Calculated properties

Task: estimate the DFT (r2SCAN) result for CaNi2Zn3 [P6/mmm].
Answer: absorptive part of the interband relative permittivity at 0.5 eV 64, absorptive part of the interband relative permittivity at 0.75 eV 36, absorptive part of the interband relative permittivity at 1 eV 31, absorptive part of the interband relative permittivity at 1.25 eV 14, absorptive part of the interband relative permittivity at 1.5 eV 12 and absorptive part of the interband relative permittivity at 2 eV 13

Task: estimate the DFT (r2SCAN) result for InAu₃Mg₂La₃ [No. 38].
Answer: Bader volume averaged over La sites 23.9 Å³, Bader volume averaged over Mg sites 8.8 Å³, Bader volume averaged over Au sites 37.1 Å³ and Bader volume averaged over In sites 27.6 Å³

Task: estimate the DFT (r2SCAN) result for GaRu₃Ta₂ [No. 123].
Answer: ρλ product along the least favorable axis 221 ×10⁻¹⁶ Ω m²

Task: estimate the DFT (r2SCAN) result for SnZn₂Rh₄Ni [No. 123].
Answer: reflectance at 450 nm 56 %, reflectance at 550 nm 58 %, reflectance at 633 nm 59 % and reflectance at 650 nm 59 %

Task: estimate the DFT (r2SCAN) result for HfSnMoO6 [P42nm].
Answer: nearest-neighbour Mo–O distance 2.01 Å, nearest-neighbour Sn–O distance 2.05 Å and nearest-neighbour Hf–O distance 2.06 Å

Task: estimate the r²SCAN+rVV10 result for YbH₆S₄O₁₆ [No. 2].
Answer: bulk modulus B 15.5 GPa

Q: What does DFT (r2SCAN) give for pyrite-type OsS2 [Pa-3]?
A: The mean Bader charge on osmium atoms is 0.73 e and the mean Bader charge on sulfur atoms is -0.37 e.

Task: estimate the r²SCAN+rVV10 result for TiPrCsS₄ [No. 11].
Answer: hole eff. mass (b direction) 0.55 m0, effective hole mass along a direction 2° from the a axis 2.7 m0 and hole effective mass at 2° from the normal to the ab plane 11 m0

Task: estimate the DFT (r2SCAN) result for VPd4Al [P4/mmm].
Answer: density of states at the Fermi level 0.62 per eV per atom

Q: What does r²SCAN+rVV10 give for SrLi₂Cs₂Br₆ [No. 12]?
A: The average electron effective mass is 0.39 m0.

Q: What does DFT (r2SCAN) give for Ga₂RhMg₆ [No. 189]?
A: The density of states at the Fermi level is 0.26 per eV per atom.

Task: estimate the r²SCAN+U result for Ni₄MgNa₄O₁₀ [No. 1].
Answer: calculated VBM–CBM gap 0.53 eV

Q: What does DFT (r2SCAN) give for In₂CuLa [No. 139]?
A: The absorptive part of the interband relative permittivity at 3 eV is 8.4 and the absorptive part of the interband relative permittivity at 5 eV is 6.5.

Task: estimate the DFT (r2SCAN) result for Pd₂ZrLa [No. 123].
Answer: La-site Vzz -21.3 ×10²¹ V/m², La-site field-gradient asymmetry parameter 0.00, absolute value of eQV_zz/h at the lanthanum nucleus 106 MHz, highest zero-field quadrupole resonance frequency of the La nuclei 22.7 MHz, Zr-site Vzz 5.82 ×10²¹ V/m² and Zr-site field-gradient asymmetry parameter 0.00

Q: What does r²SCAN+rVV10 give for RhCs₂O₃ [No. 63]?
A: The ΔHf is -1.18 eV atom⁻¹.

Task: estimate the DFT (r2SCAN) result for Ba4MgIr3O12 [R-3m].
Answer: Drude plasma energy ħΩ_p 0.76 eV, RMS Fermi velocity 0.66 ×10⁵ m/s, ρ0 × λ 62.3 ×10⁻¹⁶ Ω m², min. plasma freq. 0.68 eV, maximum plasma energy ħω_p 0.79 eV and figure of merit ρλ along the optimal transport axis 58.1 ×10⁻¹⁶ Ω m²